- ZrSe$_2$O$_6$ [P$\bar{3}$m1, no. 164], biaxial ε$_∥$ = -1.5%, (0001) plane: HSE06+D3 (remark: doubtful: it relaxed to a cell whose proportions differ from the given one's by over 8%) volume 17.0 Å³/atom